r2SCAN-D4//PBE0-D3(BJ) run on gas-phase reaction InMe2(dmp) + HF → InMeF(dmp) + CH4, dmp: 3-dimethylaminopropyl (remark: not checked against measurements) finished: reaction enthalpy at 298 K = -139.9 kJ/mol
CCSD(T)//PBE0-D3(BJ) run on gas-phase reaction Al(C2H5)F2 → Al(C2H5)F + F (remark: not checked against measurements) finished: reaction enthalpy at 298 K = 661.5 kJ/mol
optB88-vdW//PBE0-D3(BJ) run on gas-phase reaction SiBr3CH3 → SiBr2CH2 + HBr finished: reaction enthalpy at 298 K = 310.8 kJ/mol
r2SCAN-D4//PBE0-D3(BJ) run on the gas-phase reaction GaH2Et → GaH + C2H6 (remark: not checked against measurements) finished: reaction enthalpy at 298 K = 55.7 kJ/mol
ωB97M(2)//PBE0-D3(BJ) run on gas-phase reaction Si(NEt2)4 + H2O → Si(NEt2)3(OH) + HNEt2 (remark: not checked against measurements) finished: reaction enthalpy at 298 K = -42.6 kJ/mol
PW6B95-D3(BJ)//ωB97X-D3(BJ) run on gas-phase reaction Al(CH3CH(CH3)O)(CH3)2 + Si(OH)2(OSiH3)2 → Al(OSi(OH)(OSiH3)2)(CH3CH(CH3)O)(CH3) + CH4, second reactant: a molecular model of a geminal silanol; surface modeled: silica (remark: not checked against measurements; the new group bends back onto the metal, which a surface may not allow) finished: enthalpy of reaction at 298 K = -189.4 kJ/mol
r2SCAN-D4//PBE0-D3(BJ) run on gas-phase reaction BH2OH → BHO + H2 (remark: not checked against measurements) finished: reaction enthalpy at 298 K = 47.8 kJ/mol
r2SCAN-D4//PBE0-D3(BJ) run on gas-phase reaction SiBr2I2 → SiBrI2 + Br (remark: not checked against measurements) finished: reaction enthalpy at 298 K = 338.1 kJ/mol
CCSD(T)//PBE0-D3(BJ) run on gas-phase reaction Ga(NEt2)3 → GaH(NEt2)2 + EtN=CHMe (remark: not checked against measurements) finished: reaction enthalpy at 298 K = 92.0 kJ/mol
r2SCAN-D4//PBE0-D3(BJ) run on the gas-phase reaction BBr3 + HF → BFBr2 + HBr finished: reaction enthalpy at 298 K = -71.3 kJ/mol
r2SCAN-D4//PBE0-D3(BJ) run on the gas-phase reaction Mg(OiPr)2 → MgH(OiPr) + Me2CO (remark: not checked against measurements) finished: reaction enthalpy at 298 K = 155.5 kJ/mol
r2SCAN-D4//ωB97X-D3(BJ) run on the gas-phase oxidative addition Cu(hfac) + Si2H6 → Cu(SiH3)2(hfac), hfac: hexafluoroacetylacetonate (remark: the same calculation in ωB97M-V missed its lab check on transition metals' reaction enthalpies; the bond is only partly broken in the product) finished: enthalpy of reaction at 298 K = -124.5 kJ/mol
ωB97M-V//PBE0-D3(BJ) run on the gas-phase reaction SiH2I2 + NH3 → SiHI2(NH2) + H2 finished: reaction enthalpy at 298 K = -51.6 kJ/mol, Gibbs free energy change of the reaction at 298 K and 1 bar = -47 kJ/mol, Gibbs free energy change of the reaction at 500 K and 1 bar = -45 kJ/mol, Gibbs free energy change of the reaction at 700 K and 1 bar = -44 kJ/mol
PBE0-D3(BJ)//ωB97X-D3(BJ) run on gas-phase reaction HfCpCl3 + SiH3OH → Hf(OSiH3)Cl3 + CpH, second reactant: a molecular model of a lone silanol, in its smallest model; surface modeled: silica (remark: not checked against measurements) finished: enthalpy of reaction at 298 K = 9.1 kJ/mol
r2SCAN-D4//PBE0-D3(BJ) run on gas-phase reaction Nb(NtBu)H(NEt2)2 → Nb(NtBu)(NEt2) + HNEt2 (remark: not checked against measurements; a ground state's spin is unsure) finished: reaction enthalpy at 298 K = 297.8 kJ/mol
r2SCAN+rVV10//PBE0-D3(BJ) run on gas-phase reaction SiH(CH3)3 → SiH(CH3)2 + CH3 (remark: not checked against measurements) finished: reaction enthalpy at 298 K = 354.0 kJ/mol
ωB97M(2)//PBE0-D3(BJ) run on the gas-phase reaction B(OtBu)3 → B(OH)(OtBu)2 + Me2C=CH2 (remark: not checked against measurements) finished: reaction enthalpy at 298 K = 60.8 kJ/mol
ωB97M-V//ωB97X-D3(BJ) run on the gas-phase insertion ScCl3 + SiH2 → Sc(SiH2Cl)Cl2 (remark: this method missed its lab check on transition metals' reaction enthalpies; the bond is only partly broken in the product) finished: enthalpy of reaction at 298 K = -159.2 kJ/mol, reaction Gibbs energy Δ_rG at 100 °C and 1 bar = -103.6 kJ/mol, reaction Gibbs energy Δ_rG at 200 °C and 1 bar = -88.3 kJ/mol, reaction Gibbs energy Δ_rG at 300 °C and 1 bar = -73.2 kJ/mol, reaction Gibbs energy Δ_rG at 400 °C and 1 bar = -58.1 kJ/mol
r2SCAN-D4//ωB97X-D3(BJ) run on gas-phase abstraction Rh(EtCp)(chd) + H → Rh(cyclo[C(CH2CH2)CHCHCHCH])(chd) + H2, chd: 1,3-cyclohexadiene (remark: the same calculation in ωB97M-V missed its lab check on transition metals' reaction enthalpies) finished: enthalpy of reaction at 298 K = -28.9 kJ/mol
rev-vdW-DF2//PBE0-D3(BJ) run on gas-phase reaction Al(CH3CH(CH2)CH3)2(MeCp) → Al(CH3CH(CH2)CH3)(MeCp)(CH3) + CH3CHCH2 (remark: not checked against measurements) finished: reaction enthalpy at 298 K = 77.0 kJ/mol
r2SCAN-D4//PBE0-D3(BJ) run on gas-phase reaction CH3C(CH2)NCH2 → CH2CCH2 + CH2NH (remark: not checked against measurements) finished: reaction enthalpy at 298 K = 147.8 kJ/mol
CCSD(T)//PBE0-D3(BJ) run on gas-phase reaction CH3C(CH3)NCCH → CH3CNCCH + CH3 (remark: not checked against measurements) finished: reaction enthalpy at 298 K = 389.1 kJ/mol
PBE0-D3(BJ)//ωB97X-D3(BJ) run on reaction of MoCl5 with SiH4 to form Mo(SiH3)Cl4 and HCl in the gas phase (remark: not checked against measurements) finished: enthalpy of reaction at 298 K = 27.7 kJ/mol
PW6B95-D3(BJ)//ωB97X-D3(BJ) run on the gas-phase oxidative addition Pt(CH2CHCH2)2 + H2 → PtH2(CH2CHCH2)2 (remark: the same calculation in ωB97M-V missed its lab check on transition metals' reaction enthalpies) finished: enthalpy of reaction at 298 K = 46.5 kJ/mol
r2SCAN-D4//PBE0-D3(BJ) run on gas-phase reaction Si(nBu)(NMe2)3 → SiH(NMe2)3 + C4H8, C4H8: 1-butene (remark: not checked against measurements) finished: reaction enthalpy at 298 K = 121.7 kJ/mol
ωB97M-V//ωB97X-D3(BJ) run on gas-phase insertion reaction of SiH2 with Nb(CH3)3Cl2 giving Nb(SiH2Cl)(CH3)3Cl (remark: this method missed its lab check on transition metals' reaction enthalpies; the bond is only partly broken in the product) finished: enthalpy of reaction at 298 K = -169.9 kJ/mol, reaction Gibbs energy Δ_rG at 100 °C and 1 bar = -108.2 kJ/mol, reaction Gibbs energy Δ_rG at 200 °C and 1 bar = -92.4 kJ/mol, reaction Gibbs energy Δ_rG at 300 °C and 1 bar = -76.8 kJ/mol, reaction Gibbs energy Δ_rG at 400 °C and 1 bar = -61.4 kJ/mol
CCSD(T)//ωB97X-D3(BJ) run on protolytic elimination of HF from WOF4 + HCOOH to form WO(HCOO)F3 in the gas phase (remark: the same calculation in ωB97M-V missed its lab check on transition metals' reaction enthalpies) finished: enthalpy of reaction at 298 K = 4.1 kJ/mol
ωB97M-V//PBE0-D3(BJ) run on the gas-phase reaction Sb(iBu)3 → SbH(iBu)2 + Me2C=CH2 (remark: not checked against measurements) finished: reaction enthalpy at 298 K = 91.9 kJ/mol, Gibbs free energy change of the reaction at 298 K and 1 bar = 36 kJ/mol, Gibbs free energy change of the reaction at 500 K and 1 bar = -4 kJ/mol, Gibbs free energy change of the reaction at 700 K and 1 bar = -44 kJ/mol
CCSD(T)//PBE0-D3(BJ) run on gas-phase reaction VMe4 + H2O → VMe3(OH) + CH4 (remark: not checked against measurements) finished: reaction enthalpy at 298 K = -158.2 kJ/mol
optB88-vdW//PBE0-D3(BJ) run on gas-phase reaction WOI2 → WI2 + O (remark: not checked against measurements) finished: reaction enthalpy at 298 K = 783.6 kJ/mol
r2SCAN-D4//ωB97X-D3(BJ) run on gas-phase ligand exchange RhCp(CO)2 + AlH3 → RhH(CO)2 + AlH2Cp (remark: not checked against measurements) finished: enthalpy of reaction at 298 K = 96.6 kJ/mol
r2SCAN-D4//ωB97X-D3(BJ) run on reaction of ScCl3 with SiHCl3 to form Sc(SiCl3)Cl2 and HCl in the gas phase (remark: not checked against measurements) finished: enthalpy of reaction at 298 K = 148.9 kJ/mol